With r2SCAN, we obtain for a substitutional Ga impurity at the Si site (Ga_Si) (next to 4 Si and 4 Ti) in orthorhombic ordered Zr0.25Ti0.75Si2 (Amm2) (on 1 of 24 sublattice sites) an a-axis length of 7.176 angstrom, a unit-cell parameter b of 3.582 angstrom, a lattice constant c of 13.92 angstrom, a mean dopant–neighbour distance over the 8 closest atoms of 2.640 angstrom and a ΔV/V (per-atom volumes) of 0.356 %.